DFT results

According to LDA, CsRbOsO4 [I-4] has an isotropic shear modulus μ (Hill approximation) of 2.30 GPa, a polycrystalline Young's modulus (Hill) of 6.63 GPa, a frequency of the highest optical mode at Γ in the computed cell of 900.6 cm⁻¹, a ν_VRH of 0.443, a longitudinal wave velocity of the polycrystalline aggregate of 2.200 km s⁻¹ and an aggregate shear-wave velocity V_S of 0.702 km s⁻¹. At the SevenNet-0+D3(BJ) (machine-learned potential) level, La2Sb4O8BrCl [I4/mmm] shows an isotropic shear modulus μ (Hill approximation) of 27.55 GPa, a polycrystalline Young's modulus (Hill) of 72.57 GPa, a frequency of the highest optical mode at Γ in the computed cell of 528.1 cm⁻¹, an excess enthalpy over a mechanical mixture of P4/mmm LaSb2O4Cl and P4/mmm LaSb2O4Br of 1.563 meV atom⁻¹, a ν_VRH of 0.317 and a longitudinal wave velocity of the polycrystalline aggregate of 4.056 km s⁻¹. According to PET-OMAD-S (machine-learned potential), TiPdZnAl [F-43m] has an isotropic shear modulus μ (Hill approximation) of 38.71 GPa, a polycrystalline Young's modulus (Hill) of 106.1 GPa, a C11 of 150.3 GPa, a C12 of 128.9 GPa, a C44 of 84.53 GPa and a ν_VRH of 0.370. At the PET-MAD-S 1.6 (machine-learned potential) level, MgYAg6 [C2/m] shows an isotropic shear modulus μ (Hill approximation) of 25.64 GPa, a polycrystalline Young's modulus (Hill) of 69.22 GPa and a ν_VRH of 0.350.